Q: What does LDA give for TiVO<sub>4</sub> (I-4m2)?
A: The average DOS within approximately ±0.2 eV of the Fermi level is 0.507 states/eV per atom, the near-E<sub>F</sub> spin polarization is 81.83 % and the highest spin moment of any atom is 0.601 μ_B.

Task: estimate the PBE result for Hf<sub>2</sub>RuNi (P4/mmm) (-1% biaxial strain in the (001) plane) (remark: doubtful: the k-mesh, or the interpolation on it, may be too coarse).
Answer: average DOS within approximately ±0.2 eV of the Fermi level 0.701 states/eV per atom

Q: What does r2SCAN give for LaNiSi (I41md) (-3% biaxial strain in the (001) plane)?
A: The average DOS within approximately ±0.2 eV of the Fermi level is 0.692 states/eV per atom, the energy difference ΔE with respect to the unstrained lattice is 18.17 meV/atom and the mean in-plane stress σ<sub>∥</sub> (positive = tensile) is -4.707 GPa.

Task: estimate the PBEsol result for Ni<sub>3</sub>Au<sub>2</sub>Cd<sub>3</sub> (Pmmm) (-0.8% biaxial strain in the (001) plane).
Answer: average DOS within approximately ±0.2 eV of the Fermi level 0.426 states/eV per atom

Task: estimate the PBEsol result for a nanosheet of WTiSe<sub>4</sub>.
Answer: average DOS within approximately ±0.2 eV of the Fermi level 0.526 states/eV per atom

Task: estimate the LDA result for a nanosheet of SbVTe<sub>4</sub>.
Answer: average DOS within approximately ±0.2 eV of the Fermi level 0.510 states/eV per atom, near-E<sub>F</sub> spin polarization 37.10 % and highest spin moment of any atom 1.312 μ_B

As measured, MnGeN2 (Pna21) has an ordered moment of 3.5 μB (for Mn, 298 K).
Task: estimate the PBEsol result for manganese germanium nitride (P3m1) (remark: not the ground state).
Answer: average DOS within approximately ±0.2 eV of the Fermi level 0.498 states/eV per atom, mean carrier speed at the Fermi energy 2.625 10⁵ m/s, near-E<sub>F</sub> spin polarization -43.55 % and highest spin moment of any atom 2.266 μ_B

Q: What does PBE give for diplatinum silicide (I4/mmm) (+1% biaxial strain in the (001) plane)?
A: The average DOS within approximately ±0.2 eV of the Fermi level is 0.313 states/eV per atom, the mean carrier speed at the Fermi energy is 8.537 10⁵ m/s, the energy difference ΔE with respect to the unstrained lattice is 2.717 meV/atom and the mean in-plane stress σ<sub>∥</sub> (positive = tensile) is 2.581 GPa.

Task: estimate the AM05 result for CoCuGeSi (Pmc2<sub>1</sub>) (+2.4% uniaxial strain along [010], other dimensions held).
Answer: average DOS within approximately ±0.2 eV of the Fermi level 0.336 states/eV per atom, energy difference ΔE with respect to the unstrained lattice 4.713 meV/atom and stress along the uniaxial loading direction (positive for tension) 4.834 GPa

Task: estimate the PBE result for ordered NiSe<sub>0.25</sub>Te<sub>0.75</sub> (P4mm).
Answer: average DOS within approximately ±0.2 eV of the Fermi level 0.972 states/eV per atom

Experiment gives TiN (Fm-3m) a shear modulus of 210 GPa (polycrystal, 298 K), a Young's modulus of 440 GPa, a C11 of 625 GPa (cubic) and a C12 of 165 GPa (cubic).
Task: estimate the PBEsol result for rock-salt titanium(III) nitride (Fm-3m).
Answer: average DOS within approximately ±0.2 eV of the Fermi level 0.405 states/eV per atom, mean carrier speed at the Fermi energy 7.284 10⁵ m/s, G<sub>Hill</sub> 198.9 GPa, polycrystalline Young's modulus (Hill) 489.9 GPa, elastic constant C<sub>11</sub> 644.4 GPa and elastic constant C<sub>12</sub> 134.0 GPa

Task: estimate the LDA result for TaTiPd<sub>2</sub>Si<sub>4</sub> (Pm).
Answer: average DOS within approximately ±0.2 eV of the Fermi level 0.353 states/eV per atom

Q: What does r2SCAN+SOC give for a nanosheet of WSn<sub>3</sub>S<sub>7</sub>Se?
A: The average DOS within approximately ±0.2 eV of the Fermi level is 0.332 states/eV per atom and the in-plane ⟨Y<sub>2D</sub>⟩ is 67.07 N/m.

Task: estimate the LDA result for Ni<sub>6</sub>GaBi (Pmm2) (+3% biaxial strain in the (010) plane) (remark: doubtful).
Answer: average DOS within approximately ±0.2 eV of the Fermi level 0.903 states/eV per atom

Task: estimate the PBE result for CoPdGeSi (Pm).
Answer: average DOS within approximately ±0.2 eV of the Fermi level 0.367 states/eV per atom

Task: estimate the r2SCAN result for MnP-type NiSi (Pnma) (-1% biaxial strain in the (001) plane).
Answer: average DOS within approximately ±0.2 eV of the Fermi level 0.246 states/eV per atom, energy difference ΔE with respect to the unstrained lattice 2.787 meV/atom and mean in-plane stress σ<sub>∥</sub> (positive = tensile) -3.587 GPa